Computed values

compound	symmetry	theory	result
Nd5Ni6In11	Cmmm	DFT (r2SCAN)	plasma energy 2.09 eV; rms Fermi velocity ⟨v_F²⟩^(1/2) 3.12 ×10⁵ m/s; product of resistivity and mean free path 38.5 ×10⁻¹⁶ Ω m²; ħω_p,min 1.28 eV; maximum plasma energy ħω_p 3.04 eV; resistivity × MFP along the best axis 20.4 ×10⁻¹⁶ Ω m²
Y2Bi2O7	No. 8	r2SCAN with spin–orbit coupling	hole-band spin splitting 5 meV; k-linear spin-splitting coefficient of the valence band 0.08 eV Å; spin-splitting energy ΔE (CB) 11 meV
CrNi6Rh2	No. 12	DFT (r2SCAN)	plasma energy 4.50 eV; rms Fermi velocity ⟨v_F²⟩^(1/2) 2.99 ×10⁵ m/s; product of resistivity and mean free path 8.38 ×10⁻¹⁶ Ω m²; ħω_p,min 4.01 eV; maximum plasma energy ħω_p 4.92 eV; resistivity × MFP along the best axis 7.15 ×10⁻¹⁶ Ω m²
HfIrPd2	P4/mmm	DFT (r2SCAN)	Im ε_inter at ħω = 0.5 eV 21; Im ε_inter at ħω = 0.75 eV 21; Im ε_inter at ħω = 1 eV 27; Im ε_inter at ħω = 1.25 eV 20; Im ε_inter at ħω = 1.5 eV 15; Im ε_inter at ħω = 2 eV 23
Ca2Zn15In2	No. 166	DFT (r2SCAN)	width of the energy range where the principal components of Re ε differ in sign 0.00 eV; mean imaginary dielectric constant ε₂ due to interband transitions at wavelengths of 800 to 2500 nm 63
cesium carbonate	No. 62	DFT (r2SCAN)	m_e* 0.59 m_0
Mg6Ag10Ga	P-31m	DFT (r2SCAN)	volume-specific absorption cross-section σ_abs/V of a small sphere in H₂O (400–700 nm) 15 μm²/μm³; volume-specific absorption cross-section σ_abs/V of a small sphere in H₂O (700–1350 nm) 2.0 μm²/μm³
Li2RaP2	No. 139	DFT (r2SCAN)	enthalpy of formation -0.91 eV per atom